1. monoclinic gallium oxide, S_O–Ga_i complex, charge +3, on the Ga site with 4 O at 1.84 to 1.87 Å and the O site with 3 Ga at 1.84 to 1.94 Å: r2SCAN meta-GGA Ga Bader charge (one atom, 2.9 Å from the defect center) 1.85 e, O Bader charge (one atom, 3.3 Å from the defect center) -1.26 e, O Bader charge (one atom, 4.1 Å from the defect center) -1.30 e, Ga Bader charge (one atom, 4.3 Å from the defect center) 1.89 e, average net Bader charge of 2 oxygen atoms at a distance of 4.4 Å from the defect centre -1.29 e, Ga Bader charge (one atom, 4.5 Å from the defect center) 1.94 e